At the r2SCAN+rVV10 level, a freestanding HfO2 membrane with (001) faces and 6 cation layers, derived from the monoclinic P21/c polymorph (2×1 cell, bare, 1 Zr_Hf per 53 Å² cell, dopants in the outermost cation layer) (remark: this method missed its lab check) shows a segregation energy from the film's middle (negative if favorable) of -0.195 eV per Zr.

At the r²SCAN level, Ge solute at the (21-31) twin boundary in hexagonal close-packed Ru (solute on the Ru site 1.4 Å away from the interface plane, boundary area of 0.93 nm² per solute atom) (remark: this method missed its lab check) shows a solute segregation energy, referenced to a substitutional site in bulk Ru (negative values favour segregation) of -0.71 eV.

At the r2SCAN+rVV10 level, a Cl atom (in ClMoO2; bonded to Mo) of reacted MoO2Cl2 (split into ClMoO2 (on O and Zr) and Cl (on Zr)) on clean m-ZrO2(001) (adsorption density 0.93 nm⁻²) (remark: the surface is metastable, as it has a lower form; other products may be lower) shows a d(Cl–Mo) of 2.24 Å and a height h above the top non-H atom of the adsorbate-free slab of 3.2 Å.

At the BEEF-vdW on rev-vdW-DF2 geometries level, an ordered monolayer of the carboxylic acid C19H38O2 (R-COOH → RCOO* + H*, R = octadecyl, H* on a surface anion) on bare β-Ga2O3(010) (packing density 4.37 molecules/nm², 3 per supercell) (remark: this kind of calculation missed its lab check; such changes were mostly too negative) shows a work function shift ΔΦ on coating (vacuum-level step, excluding band bending) of -1.01 eV.

At the r²SCAN level, an O atom (bonded to 1 In and 2 Ga at 1.81 to 2.06 Å) in amorphous In-Ga-Zn oxide (In:Ga:Zn = 2:3:1) (defect-free, quenched sample 3) (remark: such values missed their lab check; a learned potential made the glass) shows an oxygen-17 quadrupolar coupling C_Q of 6.04 MHz and an electric field gradient asymmetry parameter of 0.18.

According to PBEsol on HSE06 geometries, interstitial oxygen adjacent to a lanthanum atom occupying an aluminum lattice site in alpha-aluminum oxide (charge -1, spin 1/2, about C1 symmetry, nucleus: Al with 6 O at 1.82 to 2.18 Å, 1.85 Å from the atom with the most spin) (remark: this charge is never the stable one; the isotropic part lacks core polarization) has a ²⁷Al isotropic hyperfine coupling constant of -11.3 MHz and a ²⁷Al dipolar hyperfine coupling b (A∥ = a_iso + 2b) of 0.82 MHz.

At the ωB97M-V/SMD//B3LYP-D4 level, Si–Si bond oxidation by H2O2 in the presence of HF in water (SiH(SiH3)F-SiH3 cluster model of Si) (stepwise oxidation by 1 molar preassociated etchant with 3 added explicit waters) (remark: this method missed its lab check; the change with temperature is unreliable) shows an activation free energy at 80 °C (largest rise from the reactants or any earlier minimum) of 91.1 kJ mol⁻¹ and a lg(k/s⁻¹) per bond from Eyring theory at 80 °C and c(preassociated etchant) = 1 mol/L of -0.6.

At the r²SCAN level, Ce_Sr-doped cubic SrTiO3 (Pm-3m) at 6.25% Sr-site occupancy (1.0×10^21 cm^-3) (periodic dopants in charge state q = 0, undoped lattice parameters from r2SCAN, w/o SOC) (remark: not checked against measurements) shows a calculated undoped band-gap energy Eg0 of 2.279 eV.

At the ωB97M-V/SMD//B3LYP-D4 level, the aqueous cleavage of the Ti-O bond of Ti(OH)3-OTi(OH)3 (a cluster model of TiO2) by water (helped by NH3) (3 further explicit waters, etchant at 1 mol/L, hydrolysis) (remark: this method missed its lab check; includes the metal's uptake of water; the metal may hold too few waters; forms with a further bridge, which can be much lower, were left out) shows an Eel(TS) − ΣE_el(isolated reactants) for Ti–O cleavage of -63.9 kJ mol⁻¹.

At the PBEsol + non-self-consistent spin-orbit coupling on rescaled r2SCAN geometries level, a free-standing 0.83 nm thick (110) film of hafnium disilicide [Cmcm, no. 63] (14 atomic planes, both surfaces truncated at the Si plane 0.38 Å above the next Si plane, current in the [001] direction at 300 K) (remark: not checked against measurements) shows a conductance per unit width in the ballistic limit (Fermi energy shifted by -0.2 eV) of 5.31 G₀/nm, a conductance per unit width in the ballistic limit (Fermi energy shifted by -0.1 eV) of 4.75 G₀/nm, a conductance per unit width in the ballistic limit (Fermi energy shifted by +0.1 eV) of 4.37 G₀/nm and a conductance per unit width in the ballistic limit (Fermi energy shifted by +0.2 eV) of 4.36 G₀/nm.

According to rev-vdW-DF2 on r2SCAN+rVV10 geometries, the reaction Ge-Se + NH3 → Ge-NH2 + H-Se of one molecule with one Ge-Se bond in amorphous GeSe (at one 2.51 Å bond picked for a low product, with the attacked Ge bonded to 3 Se, and the leaving Se to 2 Ge at an angle of 101° to the bond) (remark: not checked against measurements; a learned potential made the glass) has a relative energy ΔE of the reactant complex (free gas + empty glass = 0) of 0.38 eV.

At the r2SCAN-D4/SMD//B3LYP-D4 level, the aqueous cleavage of the Si-O bond of Si(C2H5)(CH3)2-OSiH3 (a cluster model of a silylated oxide or low-k film) by HF with H3O⁺ (3 further explicit waters, etchant at 1 mol/L, its parts already together, direct path with no adduct) (remark: this method missed its lab check) shows a free energy of the pre-reaction complex with respect to the isolated reactants at 25 °C of 30.4 kJ mol⁻¹, a free-energy barrier from the separated reactants at 25 °C for forming Si–F and breaking Si–O with 3 H transfers of 86.1 kJ mol⁻¹ and a Gibbs free energy change from the separated reactants to the product complex at 25 °C of 11.7 kJ mol⁻¹.

According to r2SCAN with a full core hole, an O atom (neighbours Zn at 2.05 Å (which has 4 O), In at 2.15 Å (6 O), In at 2.17 Å (6 O), In at 2.20 Å (3 O); 3.39 Å from the defect) at an O vacancy (charge 0; the missing O was bonded to 1 In and 2 Ga; nearest metals In at 1.5 Å, Ga at 1.7 Å, Ga at 2.8 Å, Zn at 3.2 Å and Zn at 3.3 Å) in a-InGaZnO (In:Ga:Zn = 2:1:1) (convolved with a 1 eV broadening function, energies calibrated on the observed peak of ZnO) (remark: such values missed their lab check; a learned potential made the glass) has a rising-edge energy at 0.25 Mb in the O K-edge absorption spectrum of 531.56 eV, a normalized first moment of the O K-edge XAS spectrum over 528–548 eV of 538.23 eV, an energy of the 1st of 4 peaks in the oxygen K-edge X-ray absorption spectrum of 533.8 eV, an energy of the 2nd of 4 maxima in the oxygen K-edge X-ray absorption spectrum of 537.2 eV, a position of the 3rd of 4 oxygen K-edge X-ray absorption peaks of 541.1 eV and an O K-edge NEXAFS peak position (4th of 4) of 546.4 eV.

At the LAK ΔSCF on r2SCAN geometries level, an In atom (with a share of the trapped electrons; neighbours O at 2.18, 2.19 and 2.29 Å; H at 1.86 Å; nearest metal Ga at 2.76 Å; 1.4 Å from the defect) at an O vacancy with one H 2.5 Å away (charge -1; as H on metal; the missing O was bonded to 2 In and 1 Ga; the metals nearest to the vacant site are In at 1.4 Å, Ga at 1.6 Å, In at 2.2 Å, In at 3.2 Å and In at 3.5 Å) in a-InGaZnO (In:Ga:Zn = 10:1:1) (remark: not checked against measurements; a learned potential made the glass; metals trap two of the electrons, and in HSE06 such forms are almost never as stable as charge +1; without the cell's charged background, about 0.2 eV higher per unit of positive charge) shows an In 3d core-level binding energy shift relative to the In average in the defect-free film of 0.07 eV.

According to ωB97M-V/SMD//B3LYP-D4, Si(CH3)F2–OSiH3 + H3O⁺(aq) (Si–O acid hydrolysis, low-k OSG cluster model) (3 extra explicit H2O, [etchant] = 1 M, associative alternative to the lowest pathway found) (remark: this method missed its lab check; probably too high, as the hydronium must stay beside the bond) has an activation free energy at 25 °C (largest rise from the reactants or any earlier minimum) of 100.0 kJ mol⁻¹.

According to r2SCAN on HSE06 geometries, a niobium atom occupying a hafnium lattice site adjacent to a carbon atom occupying an oxygen lattice site in monoclinic hafnia [P21/c, no. 14] (charge -2, spin 1/2, on the O site with 4 Hf at a mean 2.20 Å, about C1 symmetry, nucleus: C with 1 Nb at 1.99 Å and 3 Hf at 2.15 to 2.20 Å, part of the defect, 1.99 Å from the atom with the most spin) (remark: in a test radical the isotropic part was over 25% off the all-electron value) has an isotropic HFCC for ¹³C of -12.2 MHz and a ¹³C anisotropic hyperfine parameter b (A∥ = a + 2b) of -3.03 MHz.